Simulation summary

We ran LDA on tetragonal ordered In0.5Ga0.5N (P-4m2, No. 115) and found that its energy of mixing from GaN and InN in the F-43m structure is 36.41 meV/atom.

We ran LDA on luzonite-type In0.25Ga0.75N and found that its energy of mixing from GaN and InN in the F-43m structure is 31.17 meV/atom.